Simulation summary

one CH4 molecule on free-standing graphene with a six-atom hole (one ring); HSE06-D3(BJ) on r²SCAN+rVV10 geometries (remark: r2SCAN+rVV10 missed its lab check on the few such cases measured; the molecule can also react with the sheet); energy of the physisorbed state relative to the separated adsorbate and surface -0.154 eV